Simulation summary

Within r2SCAN meta-GGA, HgZn2SeTe2 in P3m1 (+4.5% biaxial strain in the (10-10) plane) is found to have a lowest zone-center optical phonon frequency (negative if imaginary) of 28.20 cm⁻¹. In the lab, ZnCl2 (I-42d) shows a refractive index of 1.713 (α, at 589 nm, higher of two principal indices). Within PBE+D3(BJ), α-zinc dichloride is found to have a lowest zone-center optical phonon frequency (negative if imaginary) of 76.72 cm⁻¹, a one-third of the trace of the high-frequency dielectric tensor of 3.111, a n∞ (orientational average) of 1.764 and a birefringence (ne − no) of 0.038. Within PET-OMat-S (machine-learned potential), CdHgSTe in P3m1 (+2% biaxial strain in the (0001) plane, other dimensions held) is found to have a lowest zone-center optical phonon frequency (negative if imaginary) of 19.95 cm⁻¹. Within r2SCAN meta-GGA, intermetallic CaGa2 in P63/mmc (+2% biaxial strain in the (0001) plane, other dimensions held) is found to have a lowest zone-center optical phonon frequency (negative if imaginary) of 106.3 cm⁻¹. Within PET-OMAD-S (machine-learned potential), omega-titanium (+1% uniaxial strain along [11-20]) is found to have a lowest zone-center optical phonon frequency (negative if imaginary) of 112.6 cm⁻¹. GaAs (gallium(III) arsenide) in P63mc (on the lattice of InAs) was studied in MACE-MPA-0 (machine-learned potential), where its lowest zone-center optical phonon frequency (negative if imaginary) equals 68.70 cm⁻¹. AlB7As8 in Imm2 was studied in PET-OMat-S+D3(BJ) (machine-learned potential), where its lowest zone-center optical phonon frequency (negative if imaginary) equals -235.7 cm⁻¹. pyrite-type magnesium ditelluride (-1.5% biaxial strain in the (111) plane) was studied in DFT (PBE), where its lowest zone-center optical phonon frequency (negative if imaginary) equals 55.35 cm⁻¹.